AM05 predicts that tetragonal LaMn₂GeSi (I4mm) (+0.5% biaxial strain in the (001) plane) has a net magnetic moment μ of 0.71 μB per atom.
mBEEF predicts that tetragonal Fe₃Ni₅ (P4/mmm) (at 3 GPa) has a net magnetic moment μ of 1.47 μB per atom.
SCAN gives Heusler Co₂MnGa a net magnetic moment μ of 1.07 μB per atom. Experimentally, it has a saturation moment per atom of 1 μB (cubic Heusler).
HSE06 gives tetragonal NdSCl (P4/nmm) a net magnetic moment μ of 1.00 μB per atom.
HSE12s predicts that orthorhombic EuPtAl₂ (Cmcm) has a net magnetic moment μ of 1.81 μB per atom.
r2SCAN gives hexagonal Ta₂Cr₂AlC₃ (P6₃/mmc) (+1% biaxial strain in the (0001) plane, other dimensions held) a net magnetic moment μ of 0.38 μB per atom.
PBEsol+SOC gives MnFe3PdNi5 (Pmm2) a net magnetic moment μ of 1.39 μB per atom.
PBEsol+SOC predicts that CoAg6Al (P4/mmm) (+2.25% biaxial strain in the (001) plane) has a net magnetic moment μ of 0.00 μB per atom.
r2SCAN+rVV10 gives rhombohedral Pd₂Co₃Ni₂ (R3m) a net magnetic moment μ of 1.13 μB per atom.
WC gives tetragonal NpS₂ (P4/nmm) a net magnetic moment μ of 1.17 μB per atom.
PBEsol gives rhombohedral Zr₄CrN₅ (R3̄m) a net magnetic moment μ of 0.20 μB per atom.
HSE12s gives tetragonal FeIr₆Cu (P4/mmm) (-1.2% uniaxial strain along [110]) a net magnetic moment μ of 0.86 μB per atom.
OFR2 predicts that tetragonal Co₈Ge (I4/mmm) has a net magnetic moment μ of 1.39 μB per atom.
vdW-DF-C09 gives orthorhombic Mg₂FePN₄ (Fmm2) a net magnetic moment μ of 0.00 μB per atom.
PBEsol predicts that trigonal Fe₇SnAl₄ (P3̄m1) (on the lattice of Fe7GaAl4) has a net magnetic moment μ of 0.91 μB per atom.
rMS-RPBEl gives tetragonal Ti₄NbCo₅ (P4/mmm) (at 8 GPa) (remark: doubtful) a net magnetic moment μ of 0.36 μB per atom.